Simulation summary

Compound	Symmetry	Functional	Mixing energy relative to LaAu and LaAg in the Pnma structure [meV/atom]
La2AgAu	Pmn21	r²SCAN	-2.631